Computed values

When In2Ga5PSb6 (R3m) (at 0.5 GPa) is calculated with GGA-PBEsol, the computed band-gap energy is 0.0 eV.